Simulation summary

With r²SCAN, we obtain for RbBa2SbO5 [Immm] a conduction-band effective mass along a of 0.40 m_0, a me* along c of 0.47 m_0 and a conduction-band effective mass along b of 0.63 m_0.
Calculations on Nb2NiSe6 [C2/m] with r²SCAN+rVV10 yield a mean ε2 over 800–2500 nm (interband only, no Drude term) of 6.8.